{"compound": "Sn3CGe2", "space_group": "I-4m2", "method": "LDA", "remark": "without LO-TO splitting", "highest optical phonon frequency at Γ [cm-1]": 463}
{"compound": "orthorhombic calcium lanthanum selenide (Ca2LaSe3)", "space_group": "Immm", "method": "HSE06", "calculated band gap E_g [eV]": 0.0}
{"compound": "ZrV4W", "space_group": "F-43m", "system": "at 6 GPa", "method": "r2SCAN+rVV10", "mean density of states in a window of roughly ±0.2 eV centred on E_F [states/eV per atom]": 1.359}
{"compound": "trigonal Ti5HfCN5", "space_group": "P3m1", "method": "SevenNet-0 (machine-learned potential)", "B_0 [GPa]": 280}